Calculated properties

Q: What does r2SCAN give for NpOSe [P4/nmm] (remark: the magnetic order is undecided)?
A: The maximum magnetic moment on an individual atom is 2.74 μ_B, the magnetisation μ0M is 0.66 T, the spin polarization ratio at the Fermi energy (absolute value) is 92 % and the energetic preference for ferromagnetism over the lowest-lying alternative ordering is 3 meV per magnetic atom.

Q: What does HSE06 give for Ba3Se4I2 [C2/c]?
A: The calculated minimum direct energy gap is 2.71 eV.

Q: What does HSE06+D3 give for SnGeO3 [P-31c]?
A: The net magnetization is 0.00 Bohr magnetons per atom.

Task: estimate the r2SCAN result for Pr4Zn2P2O5 [Cmce].
Answer: theoretical density 6.20 g/cm^3

Task: estimate the DD-r²SCANH with spin-orbit coupling result for Sr2TiGeO6 [Fm-3m].
Answer: Eg^dir − Eg (DD-r2SCANH) 0.00 eV

Q: What does HSE06+D3 give for lithium palladium chloride (Li2PdCl6) [Pnnm]?
A: The net magnetization is 0.00 Bohr magnetons per atom.

Q: What does r²SCAN+rVV10 give for gold niobium telluride (Au3NbTe4) [P-43m]?
A: The net magnetization is 0.00 Bohr magnetons per atom.

Q: What does r2SCAN give for Rh3Sb2Te6 [R-3]?
A: The theoretical density is 7.95 g/cm^3, the E_hull (compound itself excluded from the hull) is 68 meV per atom, the cohesive energy Ec is 3.56 eV per atom and the DOS at the Fermi level is 0.74 per eV per atom.

Q: What does r2SCAN give for α-calcium pentafluoroaluminate [C2/c]?
A: The theoretical density is 2.95 g/cm^3, the E_hull (compound itself excluded from the hull) is 5 meV per atom and the cohesive energy Ec is 5.46 eV per atom.

Task: estimate the r2SCAN result for indium hafnium tantalum oxide (InHf2TaO8) [C2/c].
Answer: net magnetization 0.00 Bohr magnetons per atom

Task: estimate the HSE (32% exact exchange) result for the Se impurity in Al30Ga16B2N48 strained by −1%.
Answer: excess energy over the unstrained binary constituents 99 meV per cation

Q: What does PBEsol give for Na2CdSiO4 [I-4]?
A: The volume is 13.7 Å^3/atom.

Task: estimate the PET-OMat corrected by r²SCAN, by classical dynamics result for bismuth uranate [P-3m1] (element: O, temperature: 1200, vacancies: 2) (remark: the mean slope of a curved Arrhenius plot).
Answer: activation energy of oxygen self-diffusion with 2% vacancies on the oxygen sublattice from molecular dynamics with a DFT-corrected interatomic potential 0.27 eV

Task: estimate the RPBE result for a (0001)-oriented surface of Pt2In3 intermetallic [P63/mmc].
Answer: *COOH adsorption energy ΔE from RPBE -0.32 eV

Task: estimate the r2SCAN result for interstitial H in MgNi2 [P63/mmc].
Answer: binding energy of an extra hydrogen atom to the host lattice 0.10 eV, volume occupied by a single inserted H atom 4.0 Å^3 and difference in total cell magnetic moment (with minus without one interstitial H atom) -0.58 μ_B

Task: estimate the learned potential, on a structure that it relaxed and DFT didn't result for the (010) surface of SmPdAu2 [Pmmn].
Answer: C adsorption energy from a machine-learned potential (structure relaxed with the same potential) 4.12 eV, energy of adsorption of CH3 from a machine-learning force field (MLFF) at the MLFF-relaxed geometry 0.71 eV and adsorption energy difference E_ads(C) − E_ads(CH3) from MLIP relaxations 3.41 eV